Relaxed structures from a DFT study of a C dangling bond (backed by three Si) near the interface of Al2O3 on 4H-SiC(0001)

They can include metastable forms and reference structures, such as a clean host or a free molecule. Learned potentials proposed many of the starting structures, and made any amorphous part.

A reaction's end (Al50C75H6O81Si75), relaxed in HSE06:
287
Lattice="11.0974 0 0 -0.4268 11.0892 0 0.2194 0.2714 24.2736" pbc="T T T"
C 8.189 0.823 0.112
C 10.348 3.133 0.229
C 7.337 3.787 0.209
C 4.301 4.485 0.188
C 6.494 6.711 0.225
C 0.458 8.243 0.193
C 5.583 9.669 0.226
C 0.092 0.164 0.328
C 8.701 8.976 0.25
C 5.191 1.576 0.355
C 2.251 2.362 0.356
C 1.303 5.286 0.375
C 9.475 6.026 0.428
C 3.46 7.583 0.356
C 2.615 10.515 0.392
Si 6.497 0.306 0.811
Si 8.619 2.558 0.785
Si 4.758 6.233 0.79
Si 6.906 8.454 0.798
Si 0.472 1.915 0.932
Si 5.629 3.326 0.86
Si 7.742 5.493 0.9
Si 1.722 7.058 0.885
Si 0.89 9.926 0.923
Si 9.014 10.734 0.855
Si 3.529 1.122 1.036
Si 2.66 4.102 0.985
Si 9.929 7.747 0.982
Si 3.945 9.258 0.996
Si 10.722 4.791 1.066
C 6.485 0.345 2.735
C 8.618 2.562 2.724
C 4.755 6.271 2.725
C 6.927 8.482 2.721
C 0.515 1.86 2.804
C 5.623 3.32 2.766
C 2.632 4.07 2.841
C 7.748 5.515 2.789
C 1.768 7.016 2.788
C 9.897 7.752 2.84
C 3.912 9.258 2.846
C 0.922 9.966 2.802
C 9.047 10.716 2.754
C 3.491 1.114 2.869
C 10.733 4.788 2.894
Si 1.775 0.603 3.439
Si 9.884 1.349 3.402
Si 6.91 2.074 3.372
Si 9.01 4.277 3.433
Si 6.037 5.042 3.401
Si 3.064 5.802 3.422
Si 8.176 7.245 3.41
Si 5.208 7.991 3.382
Si 2.204 8.734 3.44
Si 10.309 9.482 3.43
Si 7.334 10.208 3.379
Si 4.367 10.964 3.446
Si 3.931 2.845 3.451
Si 0.932 3.566 3.475
Si 0.076 6.525 3.467
C 1.774 0.593 5.319
C 9.886 1.34 5.299
C 6.899 2.071 5.28
C 3.917 2.824 5.33
C 0.93 3.552 5.345
C 9.022 4.283 5.319
C 6.038 5.037 5.296
C 3.059 5.782 5.314
C 0.073 6.512 5.34
C 8.175 7.247 5.302
C 5.197 7.985 5.285
C 2.202 8.725 5.324
C 10.311 9.475 5.312
C 7.328 10.202 5.28
C 4.346 10.952 5.323
Si 6.48 0.345 5.921
Si 3.486 1.091 5.935
Si 0.495 1.822 5.942
Si 8.595 2.561 5.931
Si 5.631 3.311 5.927
Si 10.734 4.782 5.949
Si 7.745 5.523 5.93
Si 4.767 6.267 5.933
Si 9.88 7.746 5.934
Si 6.897 8.479 5.922
Si 3.918 9.218 5.932
Si 0.922 9.955 5.941
Si 9.027 10.702 5.923
Si 2.637 4.055 5.95
Si 1.779 7.001 5.956
C 6.467 0.334 7.801
C 3.481 1.081 7.812
C 0.497 1.811 7.82
C 8.589 2.555 7.817
C 5.629 3.306 7.812
C 2.632 4.041 7.832
C 10.733 4.772 7.827
C 7.751 5.521 7.811
C 4.763 6.259 7.818
C 1.775 6.985 7.837
C 9.88 7.74 7.807
C 6.889 8.474 7.806
C 3.909 9.211 7.821
C 0.924 9.941 7.817
C 9.025 10.695 7.805
Si 8.16 0.823 8.438
Si 5.195 1.575 8.423
Si 2.207 2.311 8.446
Si 10.3 3.037 8.434
Si 4.345 4.531 8.448
Si 9.455 6.019 8.449
Si 8.593 8.965 8.437
Si 2.626 10.445 8.449
Si 10.74 11.167 8.438
Si 7.328 3.811 8.463
Si 1.342 5.258 8.469
Si 6.474 6.746 8.453
Si 3.483 7.486 8.46
Si 0.487 8.214 8.452
Si 5.617 9.701 8.46
C 8.139 0.807 10.329
C 5.189 1.578 10.29
C 2.21 2.306 10.348
C 10.287 3.012 10.307
C 4.343 4.516 10.343
C 9.466 6.023 10.319
C 6.473 6.735 10.33
C 0.49 8.196 10.339
C 8.585 8.962 10.31
C 2.622 10.448 10.344
C 10.743 11.145 10.319
C 7.334 3.819 10.382
C 1.333 5.231 10.375
C 3.47 7.478 10.352
C 5.606 9.694 10.365
Si 3.497 1.082 10.934
Si 0.488 1.79 10.897
Si 8.579 2.524 10.89
Si 5.63 3.286 10.932
Si 2.636 4.027 10.941
Si 4.775 6.252 10.946
Si 9.015 10.674 10.899
Si 6.425 0.334 10.97
Si 10.688 4.743 10.954
Si 7.787 5.571 11.029
Si 1.76 6.955 10.955
Si 9.865 7.745 10.952
Si 6.886 8.45 10.993
Si 3.898 9.203 10.955
Si 0.923 9.909 10.954
H 0.509 1.752 12.373
H 4.75 6.224 12.435
O 10.536 4.624 12.533
O 9.087 10.719 12.534
O 6.224 0.441 12.614
O 3.626 1.152 12.605
O 8.479 2.42 12.552
O 5.606 3.161 12.605
O 2.786 4.002 12.619
O 7.956 5.742 12.649
O 1.818 6.912 12.605
O 9.745 7.896 12.601
O 6.913 8.313 12.588
O 3.808 9.312 12.597
O 0.918 9.715 12.597
Al 4.01 2.825 13.539
Al 8.084 7.401 13.543
Al 4.276 10.876 13.501
Al 6.911 2.245 13.679
Al 9.361 3.991 13.677
Al 2.008 8.456 13.65
Al 10.131 9.396 13.681
Al 9.572 0.984 13.772
Al 2.564 5.317 13.954
O 10.337 2.541 14.188
O 10.456 11.049 14.44
O 7.719 3.687 14.541
O 7.962 0.963 14.593
O 5.055 1.77 14.609
O 8.675 8.857 14.609
O 2.728 10.067 14.599
O 3.919 4.263 14.73
O 2.887 6.979 14.692
O 0.468 8.726 14.727
Al 1.086 10.939 14.841
O 2.026 1.563 14.874
O 1.257 4.452 14.951
Al 0.726 2.693 15.097
O 9.729 5.123 15.066
O 5.173 10.362 15.113
O 7.626 6.757 15.227
Al 7.9 5.05 15.694
Al 6.678 11.119 15.765
Al 0.113 5.4 15.94
Al 3.84 9.506 16.028
Al 8.132 8.317 16.212
Al 4.71 1.278 16.27
Al 4.428 4.261 16.409
Al 2.825 7.052 16.443
Al 0.348 8.54 16.539
O 0.94 6.809 16.551
O 0.619 10.552 16.602
O 11.046 2.27 16.702
O 6.209 4.274 16.67
O 4.513 7.91 16.803
O 2.29 8.757 16.788
O 6.381 1.314 16.868
O 7.351 9.951 16.885
O 9.695 8.425 17.115
O 3.518 10.971 17.057
O 4.007 2.658 17.168
O 3.229 5.41 17.202
O 8.786 4.923 17.332
Al 0.302 0.79 17.57
Al 6.904 2.887 17.638
O 0.292 4.623 17.583
Al 10.022 3.453 17.746
O 7.251 7.367 17.692
Al 1.961 10.269 17.838
O 8.567 2.439 17.978
Al 5.604 7.734 18.19
Al 1.858 5.002 18.319
O 1.907 0.875 18.429
Al 8.543 6.342 18.356
O 0.549 8.973 18.611
O 9.726 11.142 18.575
Al 3.256 2.006 18.652
Al 7.08 10.276 18.655
O 5.52 9.43 18.88
Al 9.845 8.97 18.953
O 2.286 3.434 19.168
O 6.247 3.441 19.249
O 2.817 9.562 19.241
O 10.533 2.644 19.335
O 9.778 7.124 19.341
Al 9.168 1.355 19.41
O 7.392 0.754 19.537
O 1.744 6.318 19.501
O 5.203 6.477 19.543
O 4.579 1.123 19.57
Al 1.737 8.15 19.625
O 8.123 9.235 19.561
Al 4.269 10.41 19.656
O 7.999 5.532 19.81
Al 6.344 5.068 20.011
Al 0.928 2.86 20.188
Al 5.964 2.132 20.47
Al 9.394 6.311 20.903
O 10.114 9.46 20.877
O 1.369 1.348 21.028
Al 4.26 6.945 21.081
O 2.695 7.841 21.11
O 9.648 0.863 21.199
O 0.732 4.254 21.218
Al 1.593 5.927 21.414
Al 8.405 9.188 21.365
O 4.309 10.021 21.378
Al 10.798 11.066 21.418
O 4.839 3.082 21.45
O 0.009 6.965 21.609
O 7.448 2.383 21.709
O 3.409 5.494 21.652
H 5.385 0.597 21.809
O 6.501 5.176 21.833
O 8.282 7.426 21.755
O 5.636 7.804 21.825
O 1.124 9.767 21.755
O 9.306 4.784 22.017
O 7.122 10.284 21.983
H 5.768 1.126 22.178
Al 2.795 9.411 22.18
Al 8.269 0.871 22.352
Al 7.716 3.983 22.5
Al -0.071 8.566 22.491
Al 2.124 1.221 22.622
Al 4.058 4.098 22.579
Al 6.857 6.787 22.563
Al 5.571 9.487 22.559
Al 10.885 4.312 22.747
O 2.698 2.805 23.14
O 9.374 9.293 23.112
O 0.502 0.658 23.159
O 1.211 5.391 23.237
O 2.82 11.034 23.188
O 3.691 8.354 23.274
H 5.287 1.891 23.546
H 9.731 6.332 23.613
